First-principles data

When Eu-doped, O-deficient tetragonal Hf$_{0.5}$Zr$_{0.5}$O$_{2}$ (P42/nmc) with Eu on 18.8% of cation sites and compensating vacancies on 4.69% of O sites (fully relaxed Hf$_{13}$Zr$_{13}$Eu$_{6}$O$_{61}$ supercell, one special quasi-random structure) is calculated with r2SCAN+rVV10 (remark: the tetragonal cell is distorted, and is tetragonal only on average; nearer to cubic than to tetragonal), the mean Bader charge of Eu is 2.22 e, the mean Bader charge of Hf is 2.73 e, the mean Bader charge of Zr is 2.69 e and the mean Bader charge of O is -1.37 e.